Computed values

We ran rev-vdW-DF2 on N substituting for S (next to 3 Cr) in WCrS2Se2 (P3m1) (1 in 8) and found that its substitutional energy is 1.70 eV.

When ordered Sc$_{0.5}$Al$_{0.5}$N (C2/m) is calculated with LDA, the heat of formation is -1.92 eV atom⁻¹.

When intermetallic Li$_3$Mg$_2$ (C2/m) is calculated with GGA-PBE, the length of lattice vector a is 14.35 Å, the lattice parameter b is 4.803 Å, the length of lattice vector c is 3.027 Å, the mass per unit volume is 1.113 g/cm³, the nearest-neighbor distance averaged over all atoms is 2.938 Å and the cell angle beta (conventional cell) is 97.05 deg.

When the (110) face of niobium phosphide (NbP) (I4$_1$md) (film thickness 7.0 Å) is calculated with GGA-PBE, the work function φ is 3.91 eV.

We ran GGA-PBE on a zinc dopant on a cobalt site in FeSi-type cobalt monogermanide (1 in every 16 substituted) and found that its substitutional energy is 1.58 eV.

We ran HSE06@PBE on the (0001) face of beta-germanium nitride (film thickness 4.6 Å) and found that its computed VBM–CBM gap is 1.55 eV.

We ran r²SCANh on CsRbSnI6 (F-43m) (remark: doubtful: it includes the strain energy of another functional's geometry) and found that its mixing enthalpy with respect to Fm-3m Cs$_2$SnI$_6$ and Fm-3m Rb$_2$SnI$_6$ is 0.348 meV/atom.

We ran SevenNet-0 (machine-learned potential) on F substituting for O (site 1 of 4) in CdSn5O6 (Pmm2) (1 in 12) (remark: doubtful: it includes the strain energy of another functional's geometry) and found that its substitutional energy is -0.77 eV.

We ran PBE+rVV10L on tantalum titanium phosphide (TaTiP$_2$) (P4/mmm) and found that its density of states within about 0.4 eV of the Fermi energy is 0.605 states/eV per atom.

We ran MACE-MPA-0 (machine-learned potential) on a neutral Ga-on-La antisite in rhombohedral LaGaO3 (R-3c) (30-atom cell, from the pure elements) and found that its formation enthalpy is 5.93 eV.

When Al2InGa3As6 (P31m) is calculated with GGA-PBEsol, the mass per unit volume is 4.863 g/cm³, the nearest-neighbor distance averaged over all atoms is 2.463 Å, the length of lattice vector a is 6.999 Å, the length of lattice vector c is 6.661 Å, the mean In–neighbor distance (4 nearest neighbors) is 2.614 Å and the mean Al–neighbor distance (4 nearest neighbors) is 2.443 Å.

We ran GGA-PBE on a substitutional boron atom in silicon (Si) (1 in every 54 substituted) and found that its length of lattice vector a is 5.439 Å, its ⟨d$_{NN}$⟩ (dopant site, 4-fold coordination) is 2.097 Å and its volume change per atom is -1.669 %.

We ran HSEsol on the (11-20) face of Al$_2$NP (P3m1) (film thickness 3.5 Å) and found that its electron affinity (EA) is 2.86 eV.

We ran LDA on TiHf$_2$SiO$_8$ (I-4m2) and found that its static ε$_r$ is 15.5.

We ran GGA-PBEsol on Zn2SeS (P2) and found that its heat of formation is -0.59 eV atom⁻¹.

We ran GGA-PBE on NaKSiAs$_2$ (C2) and found that its length of lattice vector a is 9.306 Å, its lattice parameter b is 12.89 Å, its length of lattice vector c is 6.403 Å, its mass per unit volume is 2.856 g/cm³, its nearest-neighbor distance averaged over all atoms is 2.746 Å and its mean Si–neighbor distance (4 nearest neighbors) is 2.401 Å.